Computed values

formula	symmetry	case	theory	remark	result
InGaSb2	C222	-	r2SCAN+rVV10	-	density of states within about 0.4 eV of the Fermi level 0.388 states/eV per atom
trigonal CoAuIn3 intermetallic	P3m1	Sn atom occupying an In lattice site (9-fold site), on 1 of 18 sublattice sites	r2SCAN	-	density of states within about 0.4 eV of the Fermi level 0.354 states/eV per atom
orthorhombic scandium copper silicide (ScCu2Si)	Cmcm	-	HISS	-	density of states within about 0.4 eV of the Fermi level 0.322 states/eV per atom
cubic Fe3Al intermetallic	Fm-3m	Hg atom occupying an Al lattice site, on 1 of 8 sublattice sites	LDA	-	density of states within about 0.4 eV of the Fermi level 1.118 states/eV per atom; spin polarisation near the Fermi level -27.70 %; net spin moment of the cell 47.87 μB; largest spin moment on one atom 2.387 μB
tetragonal iron nickel germanide (FeNi6Ge)	P4/mmm	neutral missing Ni atom (next to 2 Fe, 2 Ge and 8 Ni), cell size N_atoms = 32	r2SCAN	-	density of states within about 0.4 eV of the Fermi level 0.570 states/eV per atom; spin polarisation near the Fermi level -42.94 %; net spin moment of the cell 24.29 μB; largest spin moment on one atom 3.276 μB
Ru2Co3Cu5	P-6m2	Fe substituting for Ru, 25% Fe	r2SCAN+rVV10	-	density of states within about 0.4 eV of the Fermi level 0.659 states/eV per atom; spin polarisation near the Fermi level -19.25 %; net spin moment of the cell 12.97 μB; largest spin moment on one atom 2.933 μB
CaYSe2	P4/mmm	Pb substituting for Ca, 1 in 8	r2SCAN-L	-	density of states within about 0.4 eV of the Fermi level 0.329 states/eV per atom
hexagonal MgCu3Ga2 intermetallic	P6_3/mmc	Ag atom occupying a Mg lattice site, on 1 of 6 sublattice sites	HSE06	-	density of states within about 0.4 eV of the Fermi level 0.225 states/eV per atom
monoclinic PtTeSe4	C2/m	Sb atom occupying a Se lattice site (2-fold site), on 1 of 24 sublattice sites	optB88-vdW	-	density of states within about 0.4 eV of the Fermi level 0.362 states/eV per atom
AgCu6	R-3	In substituting for Ag, 1 in 4	r2SCAN+SOC	-	density of states within about 0.4 eV of the Fermi level 0.281 states/eV per atom
trigonal hafnium silicide (Hf5Si4)	P-31m	neutral missing Hf atom (8-fold site), cell size N_atoms = 54	PBEsol	-	density of states within about 0.4 eV of the Fermi level 0.466 states/eV per atom
hexagonal hafnium nitride (Hf3N)	P6_322	Mo atom occupying a Hf lattice site, on 1 of 18 sublattice sites	optB88-vdW	-	density of states within about 0.4 eV of the Fermi level 0.612 states/eV per atom
orthorhombic Y5Ga2Sn intermetallic	Fmmm	neutral missing Y atom (14-fold site), cell size N_atoms = 32	HISS	-	density of states within about 0.4 eV of the Fermi level 0.540 states/eV per atom
tetragonal Ba2Ag4Zn3Ga intermetallic	P-4m2	-	HSE06	-	density of states within about 0.4 eV of the Fermi level 0.449 states/eV per atom
Zr2InN MAX phase	-	Se atom occupying a N lattice site, on 1 of 8 sublattice sites	LDA	-	density of states within about 0.4 eV of the Fermi level 0.448 states/eV per atom
tetragonal copper indium iron selenide (Cu2InFeSe4)	I-42m	Cd atom occupying a Cu lattice site, on 1 of 8 sublattice sites	PBEsol	-	density of states within about 0.4 eV of the Fermi level 0.483 states/eV per atom; spin polarisation near the Fermi level -27.06 %; net spin moment of the cell 16.27 μB; largest spin moment on one atom 3.155 μB
hexagonal Pt2Sn3 intermetallic	P6_3/mmc	-	HSE06	-	density of states within about 0.4 eV of the Fermi level 0.263 states/eV per atom
orthorhombic Ti2In intermetallic	Cmcm	Ga atom occupying an In lattice site, on 1 of 12 sublattice sites	optPBE-vdW	-	density of states within about 0.4 eV of the Fermi level 1.153 states/eV per atom
Y3Zn2Al3	Cmcm	neutral Al-on-Y antisite (next to 5 Al, 6 Y and 4 Zn), 48-atom cell	optB88-vdW	-	density of states within about 0.4 eV of the Fermi level 0.640 states/eV per atom
CoNi3Al4	Pmmm	Zn substituting for Al (next to 4 Co and 4 Ni), 1 in 16	PBEsol	-	density of states within about 0.4 eV of the Fermi level 0.514 states/eV per atom
La3Ru2Sn7	P2/m	In substituting for Sn (site 3 of 4), 1 in 14	r2SCAN	-	density of states within about 0.4 eV of the Fermi level 0.599 states/eV per atom
hexagonal cobalt silicide (Co3Si)	P6_3/mmc	Pd atom occupying a Si lattice site, on 1 of 6 sublattice sites	PBEsol	-	density of states within about 0.4 eV of the Fermi level 1.287 states/eV per atom; spin polarisation near the Fermi level -46.24 %; net spin moment of the cell 20.11 μB; largest spin moment on one atom 1.205 μB
Y2Pd3ZnSi4	P-4m2	Cu substituting for Pd (5-fold site), 1 in 12	N12-SX	-	density of states within about 0.4 eV of the Fermi level 0.256 states/eV per atom
tetragonal BaPtAl6 intermetallic	P4/mmm	neutral missing Ba atom, cell size N_atoms = 32	PBEsol	-	density of states within about 0.4 eV of the Fermi level 0.343 states/eV per atom
SnTe2	Pa-3	I substituting for Te, 1 in 16	LDA	doubtful: the average over energy may be far from the value at the Fermi level itself, and can even change the other way	density of states within about 0.4 eV of the Fermi level 0.276 states/eV per atom
trigonal Si2GeSn	P-3m1	neutral missing Si atom (next to 1 Ge and 3 Sn), cell size N_atoms = 32	PBEsol	-	density of states within about 0.4 eV of the Fermi level 0.188 states/eV per atom
hexagonal yttrium copper silicide (YCuSi)	P6_3/mmc	Ge atom occupying a Si lattice site, on 1 of 8 sublattice sites	AM05	-	density of states within about 0.4 eV of the Fermi level 0.471 states/eV per atom
orthorhombic iridium cobalt nickel silicide (IrCo2Ni3Si6)	Pmm2	-	PBEsol	-	density of states within about 0.4 eV of the Fermi level 0.373 states/eV per atom; spin polarisation near the Fermi level -14.76 %; largest spin moment on one atom 0.383 μB
Fe5Ga3	Cmmm	neutral Fe vacancy (site 1 of 3), 32-atom cell	r2SCAN+rVV10	-	density of states within about 0.4 eV of the Fermi level 0.496 states/eV per atom; spin polarisation near the Fermi level -34.14 %; net spin moment of the cell 49.1 μB; largest spin moment on one atom 2.812 μB
Zr9Mo4O3	P63/mmc	F substituting for O, 1 in 6	r2SCAN	-	density of states within about 0.4 eV of the Fermi level 0.640 states/eV per atom
trigonal Sc3GaCN	P-3m1	Zn atom occupying a Ga lattice site, on 1 of 6 sublattice sites	r2SCAN+D3(BJ)	-	density of states within about 0.4 eV of the Fermi level 0.527 states/eV per atom
TiNb2Mo5	I4/mmm	Cr substituting for Mo (next to 2 Mo, 4 Nb and 2 Ti), 10% Cr	r2SCAN+SOC	doubtful: the k-mesh, or the interpolation on it, may be too coarse	density of states within about 0.4 eV of the Fermi level 0.810 states/eV per atom